[DFT-r2SCAN] Ca3Pt4In4 [I-43m]: calculated density = 8.46 g/cc, atomization energy per atom = 4.23 eV atom⁻¹, total density of states (TDOS) at E_F = 0.314 per eV per atom
[DFT-r2SCAN] TlGe3TeI5 [P3m1]: calculated density = 5.36 g/cc, E_hull (compound itself excluded from the hull) = 77 meV per atom, atomization energy per atom = 2.49 eV atom⁻¹
[r²SCAN+rVV10] CaInSe2 [P4/nmm]: calculated density = 5.09 g/cc, E_hull (compound itself excluded from the hull) = 77 meV per atom, atomization energy per atom = 3.98 eV atom⁻¹, total density of states (TDOS) at E_F = 0.18 per eV per atom
[DFT-r2SCAN] NaRa(CO3)F [P-6]: calculated density = 5.18 g/cc, atomization energy per atom = 5.32 eV atom⁻¹
[r²SCAN+rVV10] NiTeO4 [P2_1/c]: calculated density = 6.39 g/cc, E_hull (compound itself excluded from the hull) = -54 meV per atom, atomization energy per atom = 4.32 eV atom⁻¹
[r²SCAN+rVV10] Mg2Pt3ZnSn3 [I-4m2]: calculated density = 9.68 g/cc, E_hull (compound itself excluded from the hull) = 10 meV per atom, atomization energy per atom = 4.42 eV atom⁻¹, total density of states (TDOS) at E_F = 0.41 per eV per atom
[r²SCAN+rVV10] SiHF [Pnma]: calculated density = 1.91 g/cc, E_hull (compound itself excluded from the hull) = 172 meV per atom, atomization energy per atom = 3.93 eV atom⁻¹
[DFT-r2SCAN] Bi2O2S [Pnnm]: calculated density = 8.87 g/cc, E_hull (compound itself excluded from the hull) = -29 meV per atom, atomization energy per atom = 3.68 eV atom⁻¹